First-principles data

When the Mn-Fe-Ni compound MnFeNi6 (P4/mmm) (+1.5% (100) biaxial strain) is calculated with LDA, the N(E) within ~0.2 eV of E_F is 0.847 states/eV per atom, the spin polarisation of the electronic states near the Fermi level is -24.64 % and the highest spin moment of any atom is 3.017 Bohr magnetons. When ordered Zr0.5Ti0.5Si2 (Amm2) (+2% (001) biaxial strain) is calculated with GGA-PBEsol, the N(E) within ~0.2 eV of E_F is 0.261 states/eV per atom, the strain energy is 11.62 meV per atom and the ⟨σ_∥⟩ (tension positive) is 5.993 GPa. When Mn2Ir4HgGe (R-3m) (on the lattice of Mn2Co4HgGe) is calculated with r²SCAN, the N(E) within ~0.2 eV of E_F is 0.472 states/eV per atom, the spin polarisation of the electronic states near the Fermi level is 88.19 % and the highest spin moment of any atom is 3.394 Bohr magnetons. We ran GGA-PBE on the Pt-Pd compound PtPd (R-3m) (lattice parameters set to FePd values) and found that its N(E) within ~0.2 eV of E_F is 1.651 states/eV per atom and its average electron speed at the Fermi level is 3.817 10⁵ m/s. When Ga3NPAs (P3m1) (on the lattice of Al3NPAs) is calculated with GGA-PBEsol, the N(E) within ~0.2 eV of E_F is 0.089 states/eV per atom. When Au2InSb (P21/m) is calculated with GGA-PBEsol (remark: doubtful), the N(E) within ~0.2 eV of E_F is 0.476 states/eV per atom. We ran GGA-PBE on B2 NiAl (Pm-3m) and found that its N(E) within ~0.2 eV of E_F is 0.424 states/eV per atom and its average electron speed at the Fermi level is 7.275 10⁵ m/s. We ran LDA+SOC on simple cubic antimony (1 GPa) (remark: doubtful) and found that its N(E) within ~0.2 eV of E_F is 0.475 states/eV per atom. When cubic SrVO3 (Pm-3m) is calculated with PW91, the N(E) within ~0.2 eV of E_F is 0.339 states/eV per atom, the spin polarisation of the electronic states near the Fermi level is 12.60 % and the highest spin moment of any atom is 0.241 Bohr magnetons. We ran r²SCAN on δ′-niobium nitride (uniaxially strained by +1% along [0001]) and found that its N(E) within ~0.2 eV of E_F is 0.183 states/eV per atom, its average electron speed at the Fermi level is 4.111 10⁵ m/s, its strain energy is 1.920 meV per atom and its applied uniaxial stress (σ > 0 for tension) is 5.913 GPa. We ran r²SCAN on ordered Ta0.5Nb0.5Co3 (P4/mmm) (+2.4% (100) biaxial strain) and found that its N(E) within ~0.2 eV of E_F is 0.796 states/eV per atom, its strain energy is 16.48 meV per atom and its ⟨σ_∥⟩ (tension positive) is 9.222 GPa. When NbSbBr (P3m1) is calculated with r2SCAN+rVV10, the N(E) within ~0.2 eV of E_F is 0.618 states/eV per atom and the average electron speed at the Fermi level is 3.844 10⁵ m/s. We ran PBE+rVV10L on the Ni-Al compound Ni3Al4 (C2/m) (uniaxially strained by +2% along [010]) and found that its N(E) within ~0.2 eV of E_F is 0.498 states/eV per atom. We ran GGA-PBE on Ge5Si2C (P3m1) and found that its N(E) within ~0.2 eV of E_F is 0.074 states/eV per atom. We ran r²SCAN on the Ti-W-Al compound TiWAl4 (Amm2) and found that its N(E) within ~0.2 eV of E_F is 0.570 states/eV per atom. When InCu2 (P-3m1) is calculated with GGA-PBEsol, the N(E) within ~0.2 eV of E_F is 0.306 states/eV per atom. We ran GGA-PBEsol on the Nb-Mo-Cu-Al compound Nb3Mo3CuAl (R3) ([11-20]–[0001] shear strain: +3.6%) and found that its N(E) within ~0.2 eV of E_F is 1.022 states/eV per atom, its strain energy is 6.467 meV per atom and its σ_shear is 3.719 GPa. We ran GGA-PBEsol on the Mg-Ag-In compound Mg3Ag4In (R-3m) and found that its N(E) within ~0.2 eV of E_F is 0.250 states/eV per atom. We ran GGA-PBE on the barium calcium silicide BaCa4Si3 (P4/mmm) and found that its N(E) within ~0.2 eV of E_F is 0.632 states/eV per atom, its isotropic shear modulus μ (Hill approximation) is 24.19 GPa, its VRH-averaged elastic modulus E is 59.55 GPa, its elastic stiffness coefficient c11 is 63.27 GPa, its elastic stiffness coefficient c12 is 22.82 GPa and its elastic stiffness coefficient c13 is 20.85 GPa. We ran GGA-PBEsol on MnTe (manganese telluride) (P6_3/mmc) (ε_biax = -1.5% in the (0001) plane, all other strains zero) (remark: doubtful) and found that its N(E) within ~0.2 eV of E_F is 0.446 states/eV per atom. When the lead mercury selenide PbHgSe2 (R-3m) is calculated with GGA-PBE (remark: doubtful), the N(E) within ~0.2 eV of E_F is 0.161 states/eV per atom. When the Ti-Mo-Co compound TiMoCo6 (P-6m2) (+1.2% (0001) biaxial strain) is calculated with LDA, the N(E) within ~0.2 eV of E_F is 1.037 states/eV per atom. We ran r²SCAN on the lanthanum antimonide La2Sb (I4/mmm) (ε_biax = +1.6% in the (001) plane, all other strains zero) and found that its N(E) within ~0.2 eV of E_F is 1.224 states/eV per atom. We ran GGA-PBE on W5Co3Pt2 (P4/mmm) (+4.5% shear strain between [001] and [100]) and found that its N(E) within ~0.2 eV of E_F is 0.685 states/eV per atom, its strain energy is 15.98 meV per atom and its σ_shear is 7.939 GPa.